First-principles data

HSE06 hybrid DFT run on ZrSiO4 [I4_1/amd, tetragonal], Gd substitutional on Zr, chemical potentials referenced to the elemental phases (remark: a lower state may be missing; a hybrid suits this metal reservoir poorly; the guest's 4f shell is frozen; not checked against measurements) finished: ΔH_f (E_F = E_VBM + E_g/2) = 0.82 eV, lowest-formation-energy charge state at midgap = -1 e, defect formation energy of the +1 charge state for E_F at the valence band edge = 3.29 eV, defect formation energy of the -1 charge state for E_F at the valence band edge = 4.05 eV
r2SCAN-D4//PBE0-D3(BJ) run on the gas-phase reaction cyclo[C(CH(CH3)2)CH2CH2C(CH3)CHCH] → cyclo[C(C(CH3)2)CH2CHC(CH3)CHCH] + H2 (remark: the same calculation in ωB97M-V missed its lab check on main-group barriers) finished: enthalpy of activation at 298 K for a single step = 403.8 kJ/mol
HSE06 on r2SCAN geometries run on a-InGaZnO4 at a low density of 5.53 g/cm³, O atom (bonded to 2 Ga and 1 Zn; 3.70 Å from the defect) at an O vacancy holding one H (charge +1; as H on metal; the missing O was bonded to 1 Ga and 3 Zn; nearest metals Ga at 1.9 Å, Zn at 2.1 Å, Zn at 2.7 Å, Zn at 3.3 Å and Zn at 3.4 Å) (remark: such values missed their lab check; a learned potential made the glass) finished: ¹⁷O NMR quadrupolar coupling parameter C_Q = 5.86 MHz
r2SCAN+rVV10 run on α-cristobalite SiO2(101) slab bearing 4.9 single silanols (≡Si-OH) per square nanometer of surface, gain peak (mostly the antisymmetric C-H stretch of CH3 bonded to Si) in the infrared difference spectrum (after less before, reacting groups only, field normal to the surface, 20 cm-1 line width) of the step O-H* + SiMe2(NMe2)2 → O-SiMe2(NMe2)* + HNMe2, 1.6 nm² per periodic cell (remark: not checked against measurements; the product may have lower forms) finished: infrared intensity per cell of a single line as high as the gain peak = 8.8 km/mol
harmonic transition-state theory on r2SCAN+rVV10//rev-vdW-DF2 run on CH3CH(ads) → CH3C(ads) + H(ads) on ε-TaN(10-11) (N termination) (remark: the same calculation in rev-vdW-DF2 missed its lab check on barriers) finished: log10 of the forward rate constant in s⁻¹ at 200 °C = 9.4, log10 of the forward rate constant in s⁻¹ at 300 °C = 10.1, log10 of the forward rate constant in s⁻¹ at 400 °C = 10.6, log10 of the reverse rate coefficient in s⁻¹ per surface site at 300 °C, for unit coverages of the reacting species = 2.7
HSE06 (relaxed in HSE06) run on single F-for-O substitution in an amorphous oxide with cation composition In:Ga:Zn = 5:1:6, O site coordinated by two Zn (1.99, 2.12 Å) and two In (2.05, 2.31 Å) in the pristine host (remark: a learned potential made the glass; not checked against measurements; one site in one model; includes a lasting rearrangement of the glass) finished: (+1/-1) thermodynamic transition level below the conduction band edge = -1.19 eV
rev-vdW-DF2 run on N_S in free-standing puckered monolayer SnS (remark: not checked against measurements) finished: neutral formation energy from N2 gas and α-S = 2.60 eV
HSE06 (partly with r2SCAN force constants) + T-matrix and Boltzmann transport run on wurtzite AlN [P6_3mc, hexagonal], P substitutional on Al, q = -2, P displaced from the lattice site, without electron-phonon scattering, isotropic average (remark: the same calculation in r2SCAN missed its lab check on dopants that give free carriers; the defect's scattering is probably a little low) finished: defect concentration at which κ_latt(300 K) is 10% below its defect-free value = 2.1e+18 cm⁻³, defect concentration at which κ_latt(300 K) is 50% below its defect-free value = 3e+19 cm⁻³
DFT (PBEsol) run on PtPb [P63/mmc], r2SCAN structure finished: ρλ along the a axis at constant λ = 8.74 ×10⁻¹⁶ Ω m², ρλ along the c axis at constant λ = 14.5 ×10⁻¹⁶ Ω m², product of bulk resistivity and electron mean free path ρ_0λ (constant λ, conductivity averaged over directions) = 10.1 ×10⁻¹⁶ Ω m²
r2SCAN-D4/SMD//B3LYP-D4 run on aqueous cleavage of the Si-O bond of SiF2-O in the ring SiF2O(SiH2O)2 (a cluster model of strained SiO2) by F⁻, 1 M etchant, 3 more waters treated explicitly, associative channel (remark: this method missed its lab check) finished: activation free energy at 25 °C (largest rise from the reactants or any earlier minimum) = 26.0 kJ/mol, log10 of the Eyring rate constant per bond (s⁻¹) at 25 °C and 1 M etchant = 8.2
LAK on r2SCAN geometries run on amorphous 2:1:2 indium-gallium-zinc oxide, In atom (bonded to 5 O at 2.04 to 2.26 Å), defect-free, melt-quenched sample 3 (remark: such values missed their lab check, which had only other elements; a learned potential made the glass) finished: indium-115 quadrupolar coupling C_Q = 298 MHz
r2SCAN+rVV10 run on free-standing ZrO2 slab (parent phase: polar orthorhombic Pca21, orientation: (100), cation layers: 6), polar axis ∥ c, double-sided H2O adsorption at 4 per 26 Å² per face (remark: not checked against measurements; some molecules are loosely bound and turn easily; sensitive to the arrangement of H; the k-mesh can miss a band edge) finished: electron affinity from the bulk band edge for the surface with the higher vacuum level = 2.89 eV, bulk-based EA of the surface with the lower E_vac = 1.33 eV
LAK + Landauer transport run on Ta at the Σ3 [1-10] symmetric tilt grain boundary with (111) boundary plane in bcc Mo, substituted for Mo, areal solute concentration 5.82 atoms/nm² (remark: the same calculation in r2SCAN missed its lab check on pure metals' clean boundaries; the solute hardly binds there; the solute's site lies off the boundary plane; the functionals differ widely on the added resistance; may not be converged) finished: added area-specific resistance vs. the undoped boundary = 0.090 fΩ m², area-normalized resistance = 0.897 fΩ m², electron reflection coefficient R (mean) = 51.0 %, Landauer conductance per unit area = 0.5689 ×10¹⁵ S/m²
HSE06-D3(BJ)//r2SCAN+rVV10 run on hydroxylated (0001) surface of α-Al2O3 with a bridging OH density of 15.3 nm⁻², reaction O-SiMe3* + AlMe3 → O-AlMe2* + SiMe4 (inhibitor's displacement; following O-H* + SiMe3(NMe2) → O-SiMe3* + HNMe2; the grafted Si is bonded to one O of the surface), in-plane supercell area 1.37 nm² (remark: not checked against measurements; other bonds change too) finished: reaction energy from separated reactants to separated products = -1.10 eV, energy of the adsorbed products relative to the separated reactants, before desorption = -1.69 eV, product desorption energy = 0.59 eV
rev-vdW-DF2 run on Sn atom at an interstitial site inside a suspended 1T-SnS2 monolayer (remark: the same atoms are lower as another defect; not checked against measurements) finished: charge-neutral formation energy, α-Sn reference = 1.57 eV, formation energy in charge state 0 with the chemical potentials at the Sn-rich limit = 1.57 eV, formation energy in charge state 0 with the chemical potentials at the S-rich limit = 2.68 eV
PBEsol on rescaled r2SCAN geometries run on Ru [P6_3/mmc, hexagonal], substitutional Ti-Ti pair on Ru sites, separated by 5.06 Å in a supercell with 96 lattice sites, nominal site-to-site distance 5.06 Å, 1 host atom adjacent to both (remark: the same calculation in r2SCAN missed its lab check on indium's pairs in Cu and Ag) finished: binding energy (positive for attraction) = -0.005 eV
transition-state theory with Eckart tunneling on ωB97M-V//ωB97X-D3(BJ) run on the gas-phase ligand exchange SiH2Cl2 + BH3 → SiH3Cl + BH2Cl (remark: not checked against measurements) finished: decadic logarithm of the fraction of reactive collisions in the infinite-pressure limit at 100 °C = -10.8, decadic logarithm of the fraction of reactive collisions in the infinite-pressure limit at 200 °C = -9.5, decadic logarithm of the fraction of reactive collisions in the infinite-pressure limit at 300 °C = -8.6, decadic logarithm of the fraction of reactive collisions in the infinite-pressure limit at 400 °C = -7.9
LAK on r2SCAN geometries run on amorphous In-Zn oxide (In:Zn = 1:1), In atom (neighbours O at 2.04, 2.07, 2.30 and 2.43 Å; nearest metal Zn at 2.80 Å; 1.98 Å from the defect) with the most spin in its sphere at an O vacancy (charge +1; the missing O was bonded to 1 In and 2 Zn; nearest metals Zn at 1.8 Å, In at 2.0 Å, Zn at 2.3 Å, Zn at 3.4 Å and Zn at 3.5 Å) (remark: a learned potential made the glass; this form is never the stable one in HSE06) finished: s-channel spin population in the atom's projector augmented-wave sphere = 0.111 electrons, α minus β p-electron population in the atom's PAW sphere = 0.097 electrons, spin-up minus spin-down d occupation in the atom's PAW sphere = -0.001 electrons
ωB97M-V//r2SCAN+rVV10 run on F-covered bixbyite In2O3(111) with 3.4 F atoms per nm², reaction InBr2* + F* → In vacancy + InFBr2(g) at a top In atom (originally bonded to 3 O and 3 F), 1.78 nm² slab cell (remark: not checked against measurements; a state may be metastable) finished: energy to desorb the etch product = 6.02 eV
r2SCAN-D4//ωB97X-D3(BJ) run on loss of NH3 from W(CO)5(NH3) to give W(CO)5 in the gas phase (remark: not checked against measurements) finished: 0 K bond dissociation energy = 1.45 eV
r2SCAN+rVV10 run on free-standing HfO2 slab (parent phase: polar orthorhombic Pca21, orientation: (101), cation layers: 8), polar axis along c, 1×2 cell, F⁻ adsorption on the positive face and F-for-O substitution on the negative face, 1 of each per 73 Å² cell (remark: not checked against measurements) finished: separation of cation layers 7 and 8 (layer 1 at the face with positive polarization charge) = 1.617 Å
CCSD(T)//ωB97X-D3(BJ) run on gas-phase reaction of Zn(SiH3) with a free electron to produce Zn and the SiH3⁻ anion (remark: not checked against measurements) finished: thermochemical threshold at 0 K = -0.81 eV
a collision-limit estimate on ωB97M(2)//PBE0-D3(BJ) run on gas-phase reaction Ag(OMe) → Ag + OMe (remark: not checked against measurements) finished: log₁₀ of the upper-bound high-pressure-limit rate coefficient in s⁻¹ at 200 °C = -3.4, log₁₀ of the upper-bound high-pressure-limit rate coefficient in s⁻¹ at 300 °C = -0.1, log₁₀ of the upper-bound high-pressure-limit rate coefficient in s⁻¹ at 400 °C = 2.2
r2SCAN+rVV10 run on Si(100)-(2×1), with one F on each dimer atom, etch step (*Si)SiF3 → *SiF + SiF2(g) (SiF2 leaving; once the site has reacted with 2 F2), 1.18 nm² cell (remark: this method missed its lab check on barriers) finished: kinetic barrier = 2.24 eV, reverse barrier from the adsorbed products = 0.09 eV, largest cumulative energy rise from any state to a later one on the reaction and desorption pathway = 2.53 eV
ωB97M-V/SMD//B3LYP-D4 with no outer waters run on [Ru(C3H2O4)(OH)(H2O)3] species in an aqueous medium, octahedral, doublet, ligand bound by 2 carboxyl O; ligand, in any protonation state: malonate finished: energy of the highest occupied molecular orbital = -8.805 eV, energy of the lowest unoccupied molecular orbital (which may be diffuse) = -0.303 eV, ΔG_solv (implicit solvent) = -299.9 kJ/mol, total dipole moment = 24.15 D
CCSD(T)//ωB97X-D3(BJ) run on the gas-phase dissociative ionization e⁻ + SiOI2 → SiOI⁺ + I + 2 e⁻ (remark: not checked against measurements) finished: thermochemical threshold at 0 K = 11.29 eV
HSE06-D3//r2SCAN+rVV10 run on O3 on hydroxylated wz-ZnO(0001) with 5.6 nm⁻² bridging OH, adsorbed as the whole molecule, 0.92 per square nanometre (remark: not checked against measurements; the program warned about an electronic state; the gap nearly closes, so it's sensitive to the cell and method; the slab has an unscreened polarization field; a bond of the surface opens) finished: adsorption energy E_ads (negative = exothermic) = -0.51 eV
transition-state theory on optB88-vdW//r2SCAN+rVV10 run on Co(0001) (clean surface), MoCl5 adsorbed on a full inhibitor layer of aniline (bound by aniline → C6H6N* + ½ H2; 2.0 per nm²), less one molecule per cell,, in-plane cell area 1.47 nm² (remark: not checked against measurements; its electronic state is in doubt; with estimated vibrations) finished: activation energy for molecular desorption from the Arrhenius equation at 400 °C = 4.03 eV, log10 k_des (k_des in s⁻¹) for desorption of the intact molecule at 250 °C = -21.0, log10 k_des (k_des in s⁻¹) for desorption of the intact molecule at 400 °C = -12.3, log10 k_des (k_des in s⁻¹) for desorption of the intact molecule at 550 °C = -6.8
r2SCAN ΔSCF on r2SCAN+rVV10 geometries run on pristine NiSi(010) in the Pnma setting with b as the smallest lattice parameter, S atom (in OS; bonded to O, and to Si and Ni of the surface) of reacted SOCl2 (split into OS (on Ni and Si) and 2 × Cl (on Si)), θ = 0.89 nm⁻² (remark: not checked against measurements; the thin slab distorts; the surface is metastable, as it has a lower form; other products may be lower) finished: S 2p3/2 XPS chemical shift with respect to S bound to O and 2 Cl in gas-phase SOCl2, aligned to the vacuum level by adding the adsorbate-free surface's work function = -6.90 eV, initial-state part of the S 2p3/2 shift (relative to S bonded to O and 2 Cl in gaseous SOCl2, after adding the adsorbate-free surface's work function) = -3.21 eV, final-state (screening) part of the S 2p3/2 shift (relative to S bonded to O and 2 Cl in gaseous SOCl2, after adding the adsorbate-free surface's work function) = -3.69 eV
RPBE + transition-state theory with r2SCAN vibrations run on Al [Fm-3m, cubic] (remark: the same calculation in r2SCAN missed its lab check on diffusion in compounds, but not in pure metals) finished: Arrhenius activation energy of the Al net-transport diffusion coefficient (not the tracer one) at 300 °C = 1.26 eV, log10 D_Al (cm²/s) at 100 °C, net transport, not tracer = -17.8, log10 D_Al (cm²/s) at 300 °C, net transport, not tracer = -11.9, log10 D_Al (cm²/s) at 400 °C, net transport, not tracer = -10.2
transition-state theory on rev-vdW-DF2//r2SCAN+rVV10 run on otherwise hydrogen-terminated Si(001) 2x1 surface, reaction Si2H6(g) → Si2H5* + H* (dissociative adsorption; Si2H5 goes to the Ge atom and H to the Si atom) at the two atoms of one dimer (bare Si and bare Ge), in-plane supercell area 2.36 nm² (remark: r2SCAN+rVV10 missed its lab check on barriers) finished: log k (base 10, s⁻¹) referenced to the adsorbed state, T = 800 °C = 11.0, log k (base 10, s⁻¹) referenced to the adsorbed state, T = 1000 °C = 11.2
r2SCAN meta-GGA run on amorphous 3:1:2 indium-gallium-zinc oxide, Ga atom (bonded to 5 O; to 4 O without the defect; 3.12 Å from the defect) at an O vacancy holding two H (charge +2; as one H on metal and a hydroxyl; the missing O was bonded to 2 In, 1 Ga and 1 Zn; nearest metals In at 2.0 Å, In at 2.2 Å, Ga at 2.2 Å, Zn at 2.9 Å and Ga at 3.4 Å) (remark: not checked against measurements; a learned potential made the glass; without the cell's charged background, about 0.2 eV higher per unit of positive charge; with the core hole its sign may differ) finished: initial-state ΔBE(Ga 1s) vs. the Ga mean in the defect-free film = 0.41 eV, Ga 1s binding energy shift without final-state effects, relative to the same atom in the absence of the defect = 0.05 eV